* CsScMo2O8 (P-3m1): r2SCAN meta-GGA elastic constant C33 26.41 GPa, elastic constant C44 16.82 GPa, Poisson's ratio (Hill average) 0.234, longitudinal speed of sound in a polycrystal 4.002 km/s, transverse speed of sound in a polycrystal 2.358 km/s, elastic Debye temperature 287.3 K
* SiC (P3m1): DFT (PBE) elastic constant C33 534.1 GPa, elastic constant C44 159.3 GPa, Poisson's ratio (Hill average) 0.162, Vickers hardness (empirical estimate) 28.10 GPa, longitudinal speed of sound in a polycrystal 12.06 km/s, transverse speed of sound in a polycrystal 7.660 km/s [measured: SiC (6H, P63mc): Knoop hardness 2480 kgf/mm²; SiC (phase not stated): Poisson's ratio 0.19 (bulk value), longitudinal speed of sound 12.2 km/s (ceramic, average over several tests, plate impact tests), transverse speed of sound 7.2 km/s (ceramic, armour-grade tile, density 3.155 g/cm3, ultrasonic)]
* ThOs2Ge2 (I4/mmm): r2SCAN meta-GGA elastic constant C33 277.6 GPa, elastic constant C44 82.75 GPa, Poisson's ratio (Hill average) 0.297, longitudinal speed of sound in a polycrystal 4.598 km/s, transverse speed of sound in a polycrystal 2.471 km/s, elastic Debye temperature 311.2 K
* wurtzite CdTe (P63mc): PBE+D3 elastic constant C33 67.77 GPa, elastic constant C44 10.58 GPa, Poisson's ratio (Hill average) 0.357, longitudinal speed of sound in a polycrystal 3.129 km/s, transverse speed of sound in a polycrystal 1.475 km/s, elastic Debye temperature 151.9 K [measured: CdTe (phase not stated): Debye temperature 158 K (low-temperature limit); CdTe (zincblende, F-43m): Poisson's ratio 0.41, longitudinal speed of sound 3.4 km/s (300 K), transverse speed of sound 1.7 km/s (300 K)]
* Ca2TiZrO6 (P4/mmm): r2SCAN meta-GGA elastic constant C33 354.6 GPa, elastic constant C44 81.74 GPa
* wurtzite CuH: PBE+D3(BJ) elastic constant C33 174.8 GPa, elastic constant C44 36.19 GPa, Poisson's ratio (Hill average) 0.373, longitudinal speed of sound in a polycrystal 5.011 km/s, transverse speed of sound in a polycrystal 2.255 km/s, elastic Debye temperature 382.8 K
* PbSi2C3 (I-4m2): DFT-LDA elastic constant C33 304.6 GPa, elastic constant C44 172.9 GPa
* tetragonal ZrO2: DFT (PBEsol) elastic constant C33 307.0 GPa, elastic constant C44 31.65 GPa, Poisson's ratio (Hill average) 0.326 [measured: Poisson's ratio 0.31 (298 K, partially stabilised with 3 mol% Y2O3)]
* WZ AlAs: DFT (PBE) elastic constant C33 141.7 GPa, elastic constant C44 32.48 GPa, Poisson's ratio (Hill average) 0.253, Vickers hardness (empirical estimate) 5.944 GPa, longitudinal speed of sound in a polycrystal 5.767 km/s, transverse speed of sound in a polycrystal 3.314 km/s [measured: AlAs (F-43m): longitudinal speed of sound 5.7 km/s (approximate, derived from GaAs/AlAs superlattice line frequencies with elastic model, along growth axis, Raman folded acoustic phonons); AlAs (sphalerite, F-43m): microindentation hardness 5 GPa (50 g load); AlAs (zincblende, F-43m): Poisson's ratio 0.26]
* Al3NAs2 (I-4m2): DFT (PBEsol) elastic constant C33 111.0 GPa, elastic constant C44 53.33 GPa, Poisson's ratio (Hill average) 0.289, Vickers hardness (empirical estimate) 7.069 GPa, longitudinal speed of sound in a polycrystal 6.416 km/s, transverse speed of sound in a polycrystal 3.497 km/s
* Ga2AlSb3 (P3m1): DFT (PBEsol) elastic constant C33 104.2 GPa, elastic constant C44 26.73 GPa
* SrS2 (I4/mcm): WC elastic constant C33 96.37 GPa, elastic constant C44 29.99 GPa, Poisson's ratio (Hill average) 0.264, longitudinal speed of sound in a polycrystal 5.199 km/s, transverse speed of sound in a polycrystal 2.943 km/s, elastic Debye temperature 341.1 K